Simulation summary

formula  space group  case  theory  remark  result
hydrogenated amorphous silicon carbonitride (SiCN:H) with 21% H (modelled as Si46N32C26H28)  -  one H2 molecule, at one cell's lowest site, centred 2.42 Å from the nearest atom of the undisturbed glass, closest contact H to H 2.38 Å  PBE0-D3(BJ) on r2SCAN+rVV10 geometries  not checked against measurements; the glass is a bond-switching model; for the intact gas, which may also react with the glass  solution energy (from the free gas, negative if bound) -0.17 eV
TiAl  #123  boron interstitial defect (Bᵢ), energetically preferred site, B with 2 Al and 4 Ti neighbors, B₂H₆ as the B source, H₂ released  r2SCAN+rVV10 on rescaled r2SCAN geometries  not checked against measurements; run without spin, though r2SCAN would give the crystal moments  solution energy (without zero-point energy) 0.12 eV; solution energy (with zero-point energy from r2SCAN) -0.20 eV
SiO₂ (amorphous, low density)  -  one CO molecule, most stable site in a single supercell, center 3.05 Å from the nearest unperturbed host atom, shortest guest–host distance d(C–O) = 2.93 Å  r2SCAN+rVV10  not checked against measurements; the glass is a bond-switching model  solution energy (from the free gas, negative if bound) -0.27 eV; zero-point correction to the solution energy 0.03 eV
interstitially incorporated Ga in amorphous InGaZnO₄  -  charge state +3, EF at midgap, averaged over the lowest-energy site of each cell  DD-PBE0 on r2SCAN geometries  not checked against measurements; a learned potential made the glass  solution energy (against a free Ga atom) -7.51 eV
W₂C  #162  ruthenium substituting for tungsten (Ru_{W})  r²SCAN  not checked against measurements  solution energy (against bulk Ru and bulk W) 0.56 eV
TiSi₂  #63  fluorine interstitial defect (Fᵢ), most stable position, F coordination: 1 Si + 2 Ti, F source: F₂(g)  r²SCAN  not checked against measurements  solution energy (without zero-point energy) 0.35 eV; solution energy (with zero-point energy) 0.39 eV
ruthenium interstitial in amorphous SiOCN with 11% hydrogen  -  charge state -1, EF at midgap, averaged over the lowest-energy site of each cell  r²SCAN  not checked against measurements; the glass is a bond-switching model  solution energy (against bulk Ru) 3.37 eV; solution energy (against a free Ru atom) -2.90 eV
Al₃Sc  #221  rhodium substituting for scandium (Rh_{Sc})  optB86b-vdW on r2SCAN geometries  not checked against measurements  solution energy (against bulk Rh and bulk Sc) 0.97 eV
AuAl₂  #225  one F atom captured by the Al monovacancy, F coordinated by 1 Al, vacancy formation energy included, F referenced to gas-phase F₂ and removed Al to elemental Al  r2SCAN+rVV10 on rescaled r2SCAN geometries  not checked against measurements  solution energy (without zero-point energy) -0.87 eV
an extra Cu atom in amorphous W2C  -  relaxed from the largest voids, mean over sites  PBEsol on r2SCAN geometries  not checked against measurements; a learned potential made the glass; the glass settled further at some sites  solution energy (against bulk Cu) 0.63 eV
interstitially incorporated Ir in amorphous Ti₃₅Al₁₅N₅₀  -  geometry-optimized from the largest cavities, site average  RPBE on r2SCAN geometries  not checked against measurements; a learned potential made the glass  solution energy (against bulk Ir) 1.03 eV
interstitially incorporated Ni in amorphous Ni₆₀Nb₄₀  -  geometry-optimized from the largest cavities, site average  RPBE on r2SCAN geometries  not checked against measurements; a learned potential made the glass  solution energy (against bulk Ni) 0.08 eV
amorphous SiBCN with 8 at.% H (Si₂₈B₂₄N₅₄C₈H₁₀ model)  -  one HF molecule, most stable site in a single supercell, center 2.08 Å from the nearest unperturbed host atom, shortest guest–host distance d(H–N) = 1.63 Å  r2SCAN on r2SCAN+rVV10 geometries  not checked against measurements; the glass is a bond-switching model; for the intact gas, which may also react with the glass  solution energy (from the free gas, negative if bound) -0.56 eV
TiB2  P6/mmm  Mo on Ti's site  RPBE on r2SCAN geometries  not checked against measurements; may not be converged with the cell's size  solution energy (against bulk Mo and bulk Ti) 1.77 eV
TiSi₂O₆ glass  -  one H2 molecule, most stable site in a single supercell, center 3.13 Å from the nearest unperturbed host atom, shortest guest–host distance d(H–O) = 2.84 Å  r2SCAN+rVV10  not checked against measurements; a learned potential made the glass  solution energy (from the free gas, negative if bound) -0.13 eV; zero-point correction to the solution energy 0.06 eV
an extra Ru atom in amorphous HfSiO4  -  charge -1, Fermi level at mid-gap, mean over cells' lowest sites  r2SCAN+rVV10 on r2SCAN geometries  not checked against measurements; a learned potential made the glass  solution energy (against bulk Ru) 4.38 eV; solution energy (against a free Ru atom) -2.29 eV